According to DFT (PBE), a phosphorus substitutional on selenium ($\mathrm{P_{Se}}$) in a sheet of iron selenide (FeSe) (5.56% P doping) (remark: doubtful) has a DOS within ~0.4 eV of E$_F$ of 0.873 states/eV per atom.
At the r2SCAN meta-GGA level, Au substituting for Cu in YCu2Er (Fm-3m) (1 in 16) shows a DOS within ~0.4 eV of E$_F$ of 0.953 states/eV per atom, a spin polarization P close to the Fermi level of -40.21 % and a largest local spin magnetic moment μ$_{spin}$ of 2.862 μ_B.
At the LAK level, Fe$_6$Ga$_2$C (P4/mmm) shows a DOS within ~0.4 eV of E$_F$ of 0.589 states/eV per atom, a spin polarization P close to the Fermi level of -38.45 % and a largest local spin magnetic moment μ$_{spin}$ of 2.749 μ_B.
According to vdW-DF-C09, RuNiGe$_4$ (R-3m) has a DOS within ~0.4 eV of E$_F$ of 0.458 states/eV per atom.
According to optB88-vdW, Pt$_4$NiSi$_5$ (P3m1) has a DOS within ~0.4 eV of E$_F$ of 0.384 states/eV per atom.
According to DFT (PBE), a tin substitutional on gallium ($\mathrm{Sn_{Ga}}$) in ordered In$_{0.5}$Ga$_{0.5}$Bi (P-4m2) (25% Sn doping) has a DOS within ~0.4 eV of E$_F$ of 0.315 states/eV per atom.
According to DFT (PBE), a neutral Hf vacancy (site 5 of 5) in Hf9Zr (P-6m2) (40-atom cell) has a DOS within ~0.4 eV of E$_F$ of 0.938 states/eV per atom.
At the rev-vdW-DF2 level, Mg$_4$Ag$_3$Au (Im-3m) shows a DOS within ~0.4 eV of E$_F$ of 0.286 states/eV per atom.
At the DFT (PBE) level, Hg substituting for In (site 1 of 6) in In6PAs3Sb2 (P3m1) (16.7% Hg) shows a DOS within ~0.4 eV of E$_F$ of 0.502 states/eV per atom.
According to DFT (PBE), a sheet of Sn$_2$Ge$_2$Se$_7$O has a DOS within ~0.4 eV of E$_F$ of 0.208 states/eV per atom.
At the vdW-DF level, a zinc substitutional on platinum ($\mathrm{Zn_{Pt}}$) (6-fold site) in BaPt$_5$ (P6/mmm) (10% Zn doping) (remark: doubtful: the average over energy may be far from the value at the Fermi level itself, and can even change the other way) shows a DOS within ~0.4 eV of E$_F$ of 0.652 states/eV per atom.
According to DFT (PBEsol), a neutral molybdenum-on-tungsten antisite ($\mathrm{Mo_{W}}$) in ordered W$_{0.5}$Mo$_{0.5}$N (P6$_3$/mmc) (biaxially strained by +0.75% in the (0001) plane (ordered-cell indices), supercell of 32 atoms) has a DOS within ~0.4 eV of E$_F$ of 0.427 states/eV per atom.
According to DFT (PBEsol), arsenic at a substitutional site ($\mathrm{As_{Sn}}$) in α-tin (site fraction 1/32) (remark: doubtful) has a DOS within ~0.4 eV of E$_F$ of 0.141 states/eV per atom.
At the DFT (PBEsol) level, a zinc substitutional on cobalt ($\mathrm{Zn_{Co}}$) in fluorite-type cobalt disilicide (Fm-3m) (site fraction 1/8) shows a DOS within ~0.4 eV of E$_F$ of 0.252 states/eV per atom.
According to PBE+U, molybdenum mononitride (MoN) (P6$_3$/mmc) has a DOS within ~0.4 eV of E$_F$ of 0.375 states/eV per atom.
According to GFN1-xTB (tight binding), a neutral vacancy on the selenium sublattice ($\mathrm{V_{Se}}$) (next to 2 Mo and 1 Ta) in TaWMo$_2$Se$_8$ (Pmm2) (24 atoms/cell) has a DOS within ~0.4 eV of E$_F$ of 0.225 states/eV per atom.
At the optB88-vdW level, Pt$_2$Ge$_3$ (Pnma) shows a DOS within ~0.4 eV of E$_F$ of 0.257 states/eV per atom.
At the DFT (PBEsol) level, a neutral palladium-on-nickel antisite ($\mathrm{Pd_{Ni}}$) in PdNi$_2$ (P-3m1) (27 atoms/cell) shows a DOS within ~0.4 eV of E$_F$ of 1.471 states/eV per atom, a spin polarization P close to the Fermi level of -61.11 %, a total magnetic moment per cell of 14.6 μ_B and a largest local spin magnetic moment μ$_{spin}$ of 0.753 μ_B.
At the r²SCAN+D3(BJ) level, a phosphorus substitutional on sulfur ($\mathrm{P_{S}}$) (site 3 of 3) in ordered Hf$_{0.2}$Ti$_{0.8}$S$_{0.6}$Se$_{1.4}$ (P3m1) (16.7% P doping) shows a DOS within ~0.4 eV of E$_F$ of 0.244 states/eV per atom.
At the AM05 level, a neutral tantalum-on-niobium antisite ($\mathrm{Ta_{Nb}}$) (site 1 of 2) in HfTaNb$_2$N$_4$ (P3m1) (32 atoms/cell) shows a DOS within ~0.4 eV of E$_F$ of 0.235 states/eV per atom.
According to DFT (PBEsol), Na5Cd2As3 (I4/mmm) has a DOS within ~0.4 eV of E$_F$ of 0.117 states/eV per atom.
According to DFT (PBE), a neutral vacancy on the tellurium sublattice ($\mathrm{V_{Te}}$) (next to 1 Sn and 2 Zr) in a sheet of ZrSnTe$_4$ (36 atoms/cell) has a DOS within ~0.4 eV of E$_F$ of 0.347 states/eV per atom.
At the DFT (PBEsol) level, a neutral C vacancy in HfC (I4/mmm) (under +1% of biaxial strain in the (001) plane, 32-atom cell) shows a DOS within ~0.4 eV of E$_F$ of 0.191 states/eV per atom.
According to r²SCAN+SOC, a neutral Mo-on-Ge antisite (next to 3 Ge, 3 Mo, 2 Si and 2 W) in W2MoGe2Si4 (Cm) (27-atom cell) has a DOS within ~0.4 eV of E$_F$ of 0.276 states/eV per atom.
According to PBE+D3(BJ), InGa3As2Sb2 (Pm) has a DOS within ~0.4 eV of E$_F$ of 0.097 states/eV per atom.
According to optB88-vdW, TiBiRu$_2$O$_6$ (R3) (remark: doubtful) has a DOS within ~0.4 eV of E$_F$ of 0.430 states/eV per atom and a spin polarization P close to the Fermi level of -42.54 %.
At the r2SCAN meta-GGA level, Ir$_3$TeSe$_5$ (Cm) shows a DOS within ~0.4 eV of E$_F$ of 0.212 states/eV per atom and a mixing enthalpy with respect to C2/m IrTe$_2$ and C2/m IrSe$_2$ of -3.642 meV per atom.
At the DFT (PBEsol) level, NiCuAl (P3m1) shows a DOS within ~0.4 eV of E$_F$ of 0.582 states/eV per atom.
According to DFT (PBEsol), a neutral Al-on-Pt antisite in fluorite-type PtAl2 (Fm-3m) (24-atom cell) has a DOS within ~0.4 eV of E$_F$ of 0.364 states/eV per atom.
At the DFT (PBEsol) level, a germanium substitutional on silicon ($\mathrm{Ge_{Si}}$) in LaCuSi (P6$_3$/mmc) (site fraction 1/8) shows a DOS within ~0.4 eV of E$_F$ of 0.596 states/eV per atom.
At the r2SCAN meta-GGA level, a neutral vacancy on the hafnium sublattice ($\mathrm{V_{Hf}}$) (site 2 of 4) in ordered Hf$_{0.8}$Zr$_{0.2}$N (Cm) (30 atoms/cell) shows a DOS within ~0.4 eV of E$_F$ of 0.283 states/eV per atom.
At the DFT (PBEsol) level, a neutral O vacancy (next to 2 Ta and 1 V) in TaVO4 (Cmmm) (24-atom cell) shows a DOS within ~0.4 eV of E$_F$ of 0.574 states/eV per atom, a spin polarization P close to the Fermi level of 79.52 %, a total magnetic moment per cell of 7.998 μ_B and a largest local spin magnetic moment μ$_{spin}$ of 1.348 μ_B.